Computed values

Calculations on decomposition of adsorbed CHCCC to adsorbed CHC and adsorbed C2 on the Ru(0001) surface with RPBE//rev-vdW-DF2 yield an activation energy from the adsorbed reactant of 1.29 eV.

Calculations on *CCHCHO + *O → *CCHCO + *OH on Cu(111) with harmonic transition-state theory on RPBE//rev-vdW-DF2 yield a common logarithm of the rate constant of the forward reaction in s⁻¹ per site, at 200 °C and unit coverages of 4.6, a common logarithm of the rate constant of the forward reaction in s⁻¹ per site, at 300 °C and unit coverages of 6.3, a common logarithm of the rate constant of the forward reaction in s⁻¹ per site, at 400 °C and unit coverages of 7.5 and a log10 k_b (s⁻¹ per site, unit coverages) at 300 °C of 5.1.

Calculations on Re on Se's site in free-standing monolayer 2H-WSe2 with r²SCAN+rVV10 (remark: a lower bound, as the guest's own compounds aren't counted; not checked against measurements) yield a neutral defect formation energy under W-rich conditions, with μ_Re referenced to hcp Re of 5.13 eV and a neutral defect formation energy under Se-rich conditions, with μ_Re referenced to hcp Re of 5.94 eV.

With HSE06, we obtain for Mg(Si) in 4H-SiC (lattice site of multiplicity 2 and Wyckoff letter a, bonded to 4 C, bond lengths averaging 1.88 Å) a d_NN(Mg–C) at q = +1 of 2.11 Å, a Δr(Mg) from the lattice site, q = +1 of 0.05 Å, a d_NN(Mg–C) at q = 0 of 2.04 Å, a Δr(Mg) from the lattice site, q = 0 of 0.07 Å, a d_NN(Mg–C) at q = -1 of 2.06 Å and a Δr(Mg) from the lattice site, q = -1 of 0.05 Å.